Computed values

gaseous YHCl2 (name: dichlorohydridoyttrium) was studied in ωB97M-V//ωB97X-D3(BJ), where its yttrium 5s content of the orbital containing the added electron in the relaxed negative ion equals 38 %, its yttrium 4d content of the orbital containing the added electron in the relaxed negative ion equals 34 %, its excess-electron MO fraction outside the free atoms' occupied AO shells (optimized anion) equals 24 % and its rms radius of the added electron's orbital at the anion equilibrium geometry equals 2.2 angstrom.
Within ωB97M-V//ωB97X-D3(BJ), gaseous Y(SH)2 (name: bis(sulfanyl)yttrium) is found to have an yttrium 5s content of the orbital containing the added electron in the relaxed negative ion of 62 %, an yttrium 4d content of the orbital containing the added electron in the relaxed negative ion of 24 %, an excess-electron MO fraction outside the free atoms' occupied AO shells (optimized anion) of 9 % and an rms radius of the added electron's orbital at the anion equilibrium geometry of 2.4 angstrom.
gaseous Y(SMe)3 (name: tris(methanethiolato)yttrium) was studied in ωB97M-V//ωB97X-D3(BJ), where its yttrium 5s content of the orbital containing the added electron in the relaxed negative ion equals 38 %, its yttrium 4d content of the orbital containing the added electron in the relaxed negative ion equals 35 %, its excess-electron MO fraction outside the free atoms' occupied AO shells (optimized anion) equals 22 % and its rms radius of the added electron's orbital at the anion equilibrium geometry equals 2.3 angstrom.